Computed values

When Cu8Sn2S9 (space group P1) is calculated with DFT (PBEsol), the formation energy is -0.31 eV/atom.
When lithium tin sulfide (Li2SnS3) (space group Imm2) is calculated with r2SCAN+rVV10, the formation energy is -1.04 eV/atom.
When copper zinc sulfide (Cu5Zn6S9) (space group P3m1) is calculated with DFT (r2SCAN), the formation energy is -0.67 eV/atom.
We ran DFT (PBE) on potassium tungsten phosphide (K2W3P3) (space group P-6m2) and found that its formation energy is -0.30 eV/atom.
We ran DFT (r2SCAN) on Ca2NdMg4Ge4 (space group Immm) and found that its formation energy is -0.61 eV/atom.
We ran r2SCAN+rVV10 on lithium barium tin sulfide (Li2BaSnS4) (space group I-42m) and found that its formation energy is -1.47 eV/atom.
We ran r2SCAN+rVV10 on lithium barium antimonide (LiBaSb) (space group Pnma) and found that its formation energy is -1.14 eV/atom.
We ran DFT (r2SCAN) on LaPd2B2C (space group I4/mmm) and found that its formation energy is -0.58 eV/atom.
We ran r2SCAN+rVV10 on cesium tin oxide (Cs2Sn2O3) (space group I2_13) and found that its formation energy is -1.63 eV/atom.
When cesium barium palladium hydride (CsBa2PdH5) (space group I4/mcm) is calculated with DFT (r2SCAN), the formation energy is -0.49 eV/atom.
We ran DFT (r2SCAN) on the La-Pt-Al compound LaPt2Al2 (space group I4/mmm) and found that its formation energy is -1.21 eV/atom.
We ran DFT (r2SCAN) on ScNi4Cu (space group P-6m2) and found that its formation energy is -0.23 eV/atom.
We ran DFT (r2SCAN) on Zr2ON2 (space group C2/m) and found that its formation energy is -2.35 eV/atom.
When lanthanum tantalum oxynitride (LaTaON2) (space group Fmmm) is calculated with r2SCAN+rVV10, the formation energy is -2.27 eV/atom.
When protactinium rhenium oxide (PaReO6) (space group Fd-3m) is calculated with DFT (r2SCAN), the formation energy is -2.58 eV/atom.
We ran DFT (r2SCAN) on ZrTa4B10 (space group P-6m2) and found that its formation energy is -0.77 eV/atom.
We ran r2SCAN+rVV10 on Li2TiMoO6 (space group R3) and found that its formation energy is -2.61 eV/atom.
When bcc tungsten is calculated with DFT (PBE), the formation energy is 0.00 eV/atom.
We ran DFT (r2SCAN) on erbium tantalum sulfide (ErTa3S6) (space group P6_322) and found that its formation energy is -1.58 eV/atom.
When Hf5Sn3H8 (space group P-3m1) is calculated with DFT (r2SCAN), the formation energy is -0.39 eV/atom.
When silver copper iodide (AgCuI2) (space group I-42d) is calculated with r2SCAN+rVV10, the formation energy is -0.20 eV/atom.
When calcium mercury bromide (Ca2HgBr6) (space group C2/m) is calculated with rev-vdW-DF2, the formation energy is -1.53 eV/atom.
When AlGeSe (space group R-3m) is calculated with r2SCAN+D4, the formation energy is -0.58 eV/atom.
When Y2O2BrCl (space group P4mm) is calculated with r2SCAN+rVV10, the formation energy is -3.38 eV/atom.